Calculations on LiGeBr3 (Pna2_1) with r²SCAN yield a magnetic moment of 0.00 Bohr magnetons per atom.

Calculations on BeMgCl4 (I-4) with r2SCAN+rVV10 yield a magnetic moment of 0.00 Bohr magnetons per atom.